First-principles data

formula, symmetry, case, method, result
C40 WSi2, -, +1% (10-10) biaxial strain, r2SCAN, lowest zone-center optical phonon frequency (negative if imaginary) 155.5 cm-1
TiRuNiZn, Pmmm, -, PET-OMat-S (machine-learned potential), E_f -0.4 eV per atom
Sc2SiGeO7, Cm, "-2.25% biaxial strain in the (001) plane, other dimensions held", r2SCAN+D3(BJ)-ATM, average electronic part of the relative permittivity 3.456; static refractive index n(0) averaged over directions 1.859
BiSb3Se2Te4, Pm, -, PET-OMAD-S+D3(BJ) (machine-learned potential), compression modulus 47 GPa